First-principles data

Q: What does r2SCAN give for Sc₄InSbO (Cmcm)?
A: The resistivity times mean free path along worst axis is 37.3 ×10⁻¹⁶ Ω m² and the spin polarisation of current is 26 %.

Q: What does r2SCAN give for V2WCr3 (Cmmm)?
A: The resistivity times mean free path along worst axis is 8.83 ×10⁻¹⁶ Ω m² and the spin polarisation of current is -29 %.

Task: estimate the r2SCAN result for Fe6BP (C2).
Answer: resistivity times mean free path along worst axis 29.0 ×10⁻¹⁶ Ω m² and spin polarisation of current 74 %

Task: estimate the r2SCAN result for BaGaSn (P6̄m2).
Answer: resistivity times mean free path along worst axis 49.2 ×10⁻¹⁶ Ω m²

Q: What does r²SCAN+rVV10 give for Na₂CeThTe₄ (P2/m)?
A: The resistivity times mean free path along worst axis is 49.1 ×10⁻¹⁶ Ω m² and the spin polarisation of current is -1 %.

Q: What does r2SCAN give for Pd₆Pt₂Al (C2/m)?
A: The resistivity times mean free path along worst axis is 13.0 ×10⁻¹⁶ Ω m².

Task: estimate the r²SCAN+rVV10 result for TiSnTe2 (R-3m).
Answer: resistivity times mean free path along worst axis 83.3 ×10⁻¹⁶ Ω m²

Q: What does r2SCAN give for Sr₃Pt₄Si₂ (C2/m)?
A: The resistivity times mean free path along worst axis is 139 ×10⁻¹⁶ Ω m².

Q: What does r2SCAN give for ScCuSi (P2₁/m)?
A: The resistivity times mean free path along worst axis is 142 ×10⁻¹⁶ Ω m².

Task: estimate the r2SCAN result for TaVMo₁₄ (Cmmm).
Answer: resistivity times mean free path along worst axis 8.17 ×10⁻¹⁶ Ω m²

Q: What does r2SCAN give for Sr₂AgIn₃Sn₄ (P4̄m2)?
A: The resistivity times mean free path along worst axis is 116 ×10⁻¹⁶ Ω m².

Q: What does r2SCAN give for Ti₃RhC (Imma)?
A: The resistivity times mean free path along worst axis is 14.3 ×10⁻¹⁶ Ω m².

Q: What does r2SCAN give for TiNi2Pd3 (Cmmm)?
A: The resistivity times mean free path along worst axis is 17.3 ×10⁻¹⁶ Ω m² and the spin polarisation of current is 14 %.

Q: What does r2SCAN give for PdPt₂Zn₈ (Immm)?
A: The resistivity times mean free path along worst axis is 17.2 ×10⁻¹⁶ Ω m².

Task: estimate the r2SCAN result for UAs₂ (Pnma).
Answer: resistivity times mean free path along worst axis 85.3 ×10⁻¹⁶ Ω m² and spin polarisation of current 17 %

Q: What does r2SCAN give for Ba₅Ca (C2/m)?
A: The resistivity times mean free path along worst axis is 93.3 ×10⁻¹⁶ Ω m² and the spin polarisation of current is 25 %.

Task: estimate the r2SCAN result for LaNi₃Cu₂ (Cmmm).
Answer: resistivity times mean free path along worst axis 17.8 ×10⁻¹⁶ Ω m²

Q: What does r2SCAN give for Pd₈Al₂Sn (C2/m)?
A: The resistivity times mean free path along worst axis is 15.0 ×10⁻¹⁶ Ω m².

Q: What does r2SCAN give for Ba2Au5Zn5 (Pmmm)?
A: The resistivity times mean free path along worst axis is 24.7 ×10⁻¹⁶ Ω m².

Q: What does r2SCAN give for Th₂CoAu (P2₁/m)?
A: The resistivity times mean free path along worst axis is 18.4 ×10⁻¹⁶ Ω m².

Q: What does r2SCAN give for V₂Co₁₂P₇ (P6̄)?
A: The resistivity times mean free path along worst axis is 72.3 ×10⁻¹⁶ Ω m² and the spin polarisation of current is 69 %.

Task: estimate the r2SCAN result for PtAg2Au6 (C2/m).
Answer: resistivity times mean free path along worst axis 13.0 ×10⁻¹⁶ Ω m²

Task: estimate the r2SCAN result for Ti8Pt3Ag (P4/mmm).
Answer: resistivity times mean free path along worst axis 42.8 ×10⁻¹⁶ Ω m²

Task: estimate the r2SCAN result for SrRhIrB₂ (I4̄m2).
Answer: resistivity times mean free path along worst axis 101 ×10⁻¹⁶ Ω m²

Task: estimate the r2SCAN result for Pt₄B₃ (C2/c).
Answer: resistivity times mean free path along worst axis 27.8 ×10⁻¹⁶ Ω m²

Q: What does r2SCAN give for Sc5Ru4Rh (P4/mmm)?
A: The resistivity times mean free path along worst axis is 11.0 ×10⁻¹⁶ Ω m².

Q: What does r2SCAN give for HfTa₃Co₂ (Fmm2)?
A: The resistivity times mean free path along worst axis is 17.9 ×10⁻¹⁶ Ω m².

Q: What does r2SCAN give for BaAuZn3 (I4mm)?
A: The resistivity times mean free path along worst axis is 24.5 ×10⁻¹⁶ Ω m².

Q: What does r2SCAN give for Ca₂Ir₂InGa₃ (Cm)?
A: The resistivity times mean free path along worst axis is 31.5 ×10⁻¹⁶ Ω m².

Task: estimate the r2SCAN result for Y2GaSn2 (C2/m).
Answer: resistivity times mean free path along worst axis 64.0 ×10⁻¹⁶ Ω m²

Q: What does r2SCAN give for Y₅Cu₄Zn (P4/mmm)?
A: The resistivity times mean free path along worst axis is 16.8 ×10⁻¹⁶ Ω m².

Task: estimate the r2SCAN result for Sc₂PTe (R3m).
Answer: resistivity times mean free path along worst axis 73.3 ×10⁻¹⁶ Ω m²